DFT results

* amorphous ternary oxide containing gallium and zinc in a mole ratio of 5 to 1, O atom (bonded to 2 Ga and 1 Zn at 1.86 to 1.95 Å), sample 1, generated by quenching, no defect introduced: r2SCAN (remark: such values missed their lab check; a learned potential made the glass) electric quadrupole coupling constant C_Q of the O-17 nucleus 4.41 MHz, EFG asymmetry parameter η 0.59
* α-cristobalite SiO2(101) with a single-silanol density of 4.9 nm⁻², band of the antisymmetric C-H stretch of CH3 bonded to N (the higher in wavenumber of 2 such; 2 modes per cell) at the reacting site after the step O-H* + SiMe2(NMe2)2 → O-SiMe2(NMe2)* + HNMe2, A_cell = 1.6 nm²: r2SCAN+rVV10 (remark: the product may have lower forms) average length of the bonds undergoing the stretching vibration 1.092 Å, Cartesian harmonic force constant k coupling the two atoms along their bond 30.3 eV/Å²
* the gas-phase reaction GaCl2(NHiPr) → GaHCl2 + HN=CMe2: ωB97M-V//PBE0-D3(BJ) (remark: not checked against measurements) ΔH^‡(298 K), single step 144.7 kJ mol⁻¹, one-step activation free energy at 298 K and 1 bar 148 kJ mol⁻¹, one-step activation free energy at 500 K and 1 bar 150 kJ mol⁻¹, one-step activation free energy at 700 K and 1 bar 150 kJ mol⁻¹
* Rh2Si (space group Pnma), r2SCAN structure, axes b < a < c: r2SCAN with spin–orbit coupling ⟨vF⟩ 2.63 ×10⁵ m/s
* β-trisilicon tetranitride (space group P6_3/m), P_Si–V_N pair, charge -3, spin 1/2, on the N site with 3 Si at a mean 1.74 Å, about Cs symmetry, nucleus: Si with 4 N at 1.62 to 1.77 Å, 3.41 Å from the atom with the most spin: DD-PBE0 on HSE06 geometries (remark: its atoms moved far from the named sites; the isotropic part lacks core polarization) isotropic hyperfine interaction with the ²⁹Si nucleus 7.82 MHz, ²⁹Si anisotropic hyperfine parameter b (with A∥ = a + 2b) -0.40 MHz
* breaking of the silicon–silicon bond in Si(SiH3)2(OH)-SiH3 (a molecular model of silicon) by HF together with HCl in water, associative route in 1 M pre-associated etchant with 3 extra explicit solvent waters: ωB97M-V/C-PCM//B3LYP-D4 (remark: this method missed its lab check) reactant-complex free energy at 25 °C, referenced to the free reactants 15.5 kJ mol⁻¹, ΔG(separated reactants → TS1) for Si-F formation with 2 H transfers at 25 °C 85.7 kJ mol⁻¹, Gibbs energy of the addition intermediate at 25 °C measured from the isolated reactants 78.9 kJ mol⁻¹, G_rel of TS2 (Si–Si scission + 2 H transfers, 25 °C, zero at isolated reactants) 129.5 kJ mol⁻¹, relative Gibbs energy of the post-reaction complex (25 °C, separated reactants as zero) -89.3 kJ mol⁻¹
* a-InGaZnO (In:Ga:Zn = 3:1:1), O atom (bonded to 2 In and 1 Ga; 3.20 Å from the defect) at interstitial H (charge -1; as H on metal; nearest metals In at 1.8 Å, Ga at 1.9 Å, In at 2.8 Å, In at 3.0 Å and In at 3.2 Å): r2SCAN (remark: such values missed their lab check; a learned potential made the glass; usually not the lowest form at this charge) electric quadrupole coupling constant C_Q of the O-17 nucleus 4.05 MHz, EFG asymmetry parameter η 0.51
* fluorinated wurtzite ZnO(10-10) with 11.9 F/nm², reaction Zn* + 2 F* + 2 NH3(g) → Zn vacancy + Zn(NH2)2(g) + 2 HF(g) at a top Zn atom (originally bonded to 4 F and 1 O), A = 1.34 nm² per surface cell: HSE06-D3(BJ)//r2SCAN+rVV10 (remark: r2SCAN+rVV10 missed its lab check on which materials etch; the surface is metastable, as it has a lower form) overall reaction energy per removed atom 3.59 eV
* gaseous NH2Cl, name: chloroamine: ωB97M-V//ωB97X-D3(BJ) proportion of Cl 3p character in the vertically ionised molecular orbital 48 %, proportion of N 2p character in the vertically ionised molecular orbital 45 %, proportion of N 2s character in the vertically ionised molecular orbital 5 %, RMS radius of the orbital vacated by vertical ionization 1.4 Å
* bare Cu(111), Cl atom (in Cl2HSi; bonded to Si; one of 2 alike) of reacted SiHCl3 (split into Cl2HSi (on Cu) and Cl (on Cu)), coverage 1.14 per nm²: PBEsol ΔSCF on r2SCAN+rVV10 geometries (remark: not checked against measurements; other products may be lower) ΔEB(Cl 2p3/2) relative to Si-bonded Cl in SiHCl3 gas with the surface's pre-adsorption work function added -2.72 eV
* gas-phase reaction ScMe3 + NH3 → ScMe2(NH2) + CH4: ωB97M-V//PBE0-D3(BJ) (remark: not checked against measurements; the reactants first form a complex; the barrier from the reactants' complex may be much higher) enthalpy of activation at 298 K (one step, relative to separated reactants) -57.9 kJ mol⁻¹, one-step free-energy barrier at T = 298 K and p = 1 bar, measured from the isolated reactants -10 kJ mol⁻¹, one-step free-energy barrier at T = 500 K and p = 1 bar, measured from the isolated reactants 22 kJ mol⁻¹, one-step free-energy barrier at T = 700 K and p = 1 bar, measured from the isolated reactants 54 kJ mol⁻¹
* Cu at the Ru(0001)/O-terminated α-quartz SiO2(0001) coincidence interface, solute coverage 1 atom per 0.82 nm², 13:4 coincidence cell, 13.9° rotation, SiO2 strained -0.9% and -0.9%: r2SCAN (remark: not checked against measurements; an idealized interface, with no sites tried inside the SiO2) solute binding energy at the most stable site relative to a substitutional site in bulk Ru, negative if bound -0.95 eV
* SiH2I2 on O-precovered W(110) (half monolayer, threefold hollows, 2×1 periodicity), undissociated, 0.88 molecules/nm²: r2SCAN+rVV10 (remark: at best metastable, as a reacted form is lower in r2SCAN+rVV10) adsorbate charge state from Bader charge analysis (net charge, electron gain negative) 0.14 e, change in work function on adsorption (ΔΦ) -0.87 eV
* CH3NH2(ads) → CH3NH(ads) + H(ads) on the Rh(111) surface: rev-vdW-DF2 (remark: this method missed its lab check) transition-state energy relative to the adsorbed reactant 1.31 eV, energy of the activated complex relative to the reactant in the gas phase -0.04 eV
* a-SiCN:H (21 at.% H, Si46N32C26H28), reaction Si-H + HF → Si-F + H2 of one molecule with one Si-H bond, for a single site chosen for its low-energy transition state, bond length 1.49 Å, the Si under attack bound to 1 H, 1 N and 2 C and the departing H to 1 Si: PBE0-D3(BJ) on r2SCAN+rVV10 geometries (remark: the glass is a bond-switching model; this glass's gap and easiest reactions may be those of defects; the highest of 2 saddles; a higher saddle may lie on the way) theoretical E_LUMO − E_HOMO at Γ for the TS cell 4.91 eV
* S2SnTa (space group P6_3/mmc), r²SCAN geometry: LAK Sharvin conductance per unit area through the (0001) plane 0.111 ×10¹⁵ S/m², Sharvin conductance per unit area through the (10-10) plane 0.382 ×10¹⁵ S/m², Sharvin conductance per unit area through the (11-20) plane 0.365 ×10¹⁵ S/m², Sharvin conductance per unit area through the (10-11) plane 0.382 ×10¹⁵ S/m²